Formula; Symmetry; Case; Method; Remark; Result
Sn3SSe5; P3m1; +2% biaxial strain in (0001), no Poisson relaxation; SevenNet-0+D3(BJ) (machine-learned potential); -; "energy relative to the unstrained cell 7.134 meV/atom; mean in-plane stress, positive in tension 2.243 GPa"
InGaSb2; Cm; Cm order with 39% unlike pairs; DFT-LDA; -; energy of formation -0.09 eV per atom
cubic perovskite LaCuO3; -; relaxed from Pm-3m; GGA-PBEsol; -; energy of formation -2.03 eV per atom
δ′-LiAl3; Pm-3m; -; rev-vdW-DF2; -; "density of states within about 0.2 eV of the Fermi level 0.314 states/eV per atom; mean Fermi velocity 12.00 10⁵ m/s"
Cd2HgZnS4; P3m1; ordered P3m1 structure with 30% unlike-atom pairs; GGA-PBE; doubtful: it includes the strain energy of another functional's geometry; energy of formation -0.55 eV per atom
W3MoO8; -; 2D slab; HSE06@PBE; -; calculated band gap 2.07 eV
Ni2Co3AgAl6; P-3m1; -; GGA-PBE; -; energy of formation -0.42 eV per atom
NbSe2; -; sheet, on the lattice of MoSe2; GGA-PBE; -; density of states within about 0.2 eV of the Fermi level 0.954 states/eV per atom
KCuH3; I4/mcm; +3% biaxial strain in (001), no Poisson relaxation; GGA-PBE; -; calculated band gap 0.00 eV
B2 CoFe; Pm-3m; (001)-plane biaxial strain: +2%; GGA-PBE; doubtful; "density of states within about 0.2 eV of the Fermi level 0.716 states/eV per atom; mean Fermi velocity 3.831 10⁵ m/s"
In2PSb; P-4m2; -; mBJ; -; mean electron mass 0.05 electron masses
Bi6Se2Te7; C2/m; -; DFT-LDA; -; hole mass (harmonic mean over directions) 0.173 m_e